Calculated properties

the reaction Cu(cod)* + O* → Cu* + cyclo[CH(O)CH2CH2CHCHCH2CH2CH]* on Cu(111) (cod: 1,5-cyclooctadiene) was studied in optB88-vdW//rev-vdW-DF2 (remark: this method puts whole depositions too far uphill), where its reaction energy (each species adsorbed separately) equals 0.86 eV. Within RPBE//rev-vdW-DF2, the surface reaction TiCl2(ads) + H(ads) → TiCl(ads) + HCl(ads) on Si-terminated C49 TiSi2(021) (a < c < b setting) (remark: this method puts whole depositions too far uphill) is found to have a reaction energy (each species adsorbed separately) of 0.96 eV. Within optB88-vdW//rev-vdW-DF2, the reaction Ru(cymene)(chd)* + O* → Ru(chd)* + cyclo[C(CH(CH3)2)CH(O)CHC(CH3)CHCH]* on Ru(0001) (chd: 1,3-cyclohexadiene, cymene: p-cymene) (remark: this method puts whole depositions too far uphill) is found to have a reaction energy (each species adsorbed separately) of -1.14 eV. Within optB88-vdW//rev-vdW-DF2, splitting of chemisorbed Al(CH3)2ClI into adsorbed Al(CH3)2I and a chlorine adatom on Al-terminated Al3Ta(110) (remark: this method puts whole depositions too far uphill) is found to have a reaction energy (each species adsorbed separately) of -0.06 eV. Within r2SCAN+rVV10, the ligand transfer F* + BCl3 → Cl* + BFCl2, which hands Cl to a top Al atom (originally bonded to 3 O and 3 F; already with 2 Cl in place of as many F) on fluorinated α-phase Al2O3(0001) with 15.3 F per square nanometre (cell area 1.37 nm²) (remark: not checked against measurements; a surface atom is also pulled from its site) is found to have a reaction energy (from the separated reactants to the adsorbed products, before desorption) of 1.20 eV. CH2* → CH* + H* on Ru/Si-terminated RuSi(110) with the CsCl structure was studied in RPBE//rev-vdW-DF2 (remark: not checked against measurements), where its reaction energy (each species adsorbed separately) equals 0.11 eV. Within optB88-vdW//rev-vdW-DF2, the reaction CCC* → C2* + C* on Mo(111) (remark: not checked against measurements) is found to have a reaction energy (each species adsorbed separately) of -1.02 eV. the reaction Al(N(CH3)2)2Br* → Al(N(CH3)2)2* + Br* on Al-terminated γ-TiAl(110) was studied in rev-vdW-DF2 (remark: this method puts whole depositions too far uphill), where its reaction energy (each species adsorbed separately) equals 0.24 eV. Within r2SCAN+rVV10, the etch step (*Ge)(*Si)(*SiH)SiH + F2(g) → (*Ge)(*SiH)SiHF + *SiF (F2 breaking the Si-Si back bond; Ge in place of one of the site's Si neighbours) on Si(100)-(2×1):H with one H on each dimer atom (cell area 1.18 nm²) (remark: not checked against measurements) is found to have a reaction energy (from the separated reactants to the product) of -6.97 eV. Within optB88-vdW//r2SCAN+rVV10, the reaction C3H9OSi* + H* → C3H10OSi at a full inhibitor layer of (dimethylamino)trimethylsilane (bound by SiMe3(NMe2) + H* → SiC3H9* + C2H7N; 2.0 per nm²) on OH- and NH-terminated β-Si3N4(0001) (6.0 OH/nm², 6.0 NH/nm²) (supercell area of 1.50 nm²) (remark: r2SCAN+rVV10 missed its lab check on layers' densities and losses; the product isn't quite the equation's; the slab has a lower form) is found to have a reaction energy (to the separated products) of 4.30 eV. Within RPBE//rev-vdW-DF2, CHC(O)O(a) → CO2(a) + CH(a) on the rhodium (111) surface (remark: not checked against measurements) is found to have a reaction energy (each species adsorbed separately) of -1.02 eV. the decomposition of adsorbed cyclo[CH(SiCl2)CHCHCHCH] into the adsorbates cyclo[CH(SiCl)CHCHCHCH] and Cl on ScSi(010) terminated by Sc and Si (unit cell with c < a < b) was studied in RPBE//rev-vdW-DF2 (remark: not checked against measurements; the program warned about an electronic state), where its reaction energy (each species adsorbed separately) equals 0.29 eV.